Simulation summary

zinc-blende InP, N_P-H_i complex, q = +1 / DFT (r2SCAN) (remark: such values missed their lab check, which had only other elements; one k-point can split like atoms by about 0.3 eV) / In 3d binding-energy shift from the defect-free crystal in the initial-state approximation (average of 3 atoms 2.4 Å from the defect center): 0.48 eV / initial-state In 3d core-level shift ΔE_B with respect to the perfect crystal for the atom at 3.1 Å from the defect centre: 0.89 eV / P 2p binding-energy shift from the defect-free crystal in the initial-state approximation (average of 4 atoms 4.1 Å from the defect center): 0.26 eV / P 2p binding-energy shift from the defect-free crystal in the initial-state approximation (average of 3 atoms 4.2 Å from the defect center): 0.44 eV / P 2p binding-energy shift from the defect-free crystal in the initial-state approximation (average of 3 atoms 4.3 Å from the defect center): 0.16 eV